First-principles data

At the optB88-vdW level, Cs2InSb [Amm2] shows a ΔH_f of -0.54 eV/atom. At the r²SCAN level, GeSi5 [I-4m2] (at 1 GPa) (remark: without LO-TO splitting) shows a highest optical phonon frequency at Γ of 511 cm-1. At the optB88-vdW level, triclinic P4SeS [No. 2] (remark: doubtful: it includes the strain energy of another functional's geometry) shows a ΔH_f of -0.03 eV/atom. According to PBEsol, VCrIr3Fe3 [P-6m2] (remark: doubtful) has a density of states N(E) averaged over approximately E_F ± 0.2 eV of 0.895 states/eV per atom, a polycrystalline shear modulus in the Voigt-Reuss-Hill approximation of 176.4 GPa, a Young's modulus (Voigt–Reuss–Hill average) of 434.4 GPa, a C11 of 539.8 GPa, a C12 of 174.9 GPa and a C13 of 125.8 GPa.